cadmium metasilicate (CdSiO3) (space group R-3c) by DFT-PBEsol → volumetric mass density 6.771 g/cm3, mean distance to the closest neighbouring atom 1.901 Å, cell length a 5.073 Å, cell length c 12.44 Å, average nearest-neighbor distance at the 3-coordinate Cd site 2.207 Å; vs observed: CdSiO3 (P21/c): density 4.928 g/cm³
Co2MnNi9 (space group I4/mmm), I4/mmm atomic arrangement with 56% mixed pairs by DFT-r2SCAN → volumetric mass density 8.970 g/cm3, mean distance to the closest neighbouring atom 2.458 Å, cell length a 4.953 Å, cell length c 21.16 Å
CsCl-type cesium bromide, biaxial ε_∥ = -0.8%, (110) plane by DFT-HSE06 → volumetric mass density 4.307 g/cm3, mean distance to the closest neighbouring atom 3.746 Å, minimum distance from Cs to its nearest neighbors 3.746 Å, maximum distance from Cs to its first-shell neighbors 3.781 Å, strain perpendicular to the (110) plane 0.598 %; vs observed: unstrained CsBr (CsCl structure, Pm-3m): density 4.456 g/cm³
Cu6LuSe8 (space group Fm-3m) by DFT-r2SCAN → volumetric mass density 5.039 g/cm3, mean distance to the closest neighbouring atom 2.451 Å, cell length a 11.61 Å, average nearest-neighbor distance at the 3-coordinate Se site 2.422 Å